Simulation summary

At the rev-vdW-DF2 level, trigonal TaW<sub>2</sub>S<sub>4</sub>Se<sub>2</sub> in P3m1, No. 156 (under biaxial strain of +2.25% in the (0001) plane) shows an average volume per atom of 21 Å3/atom.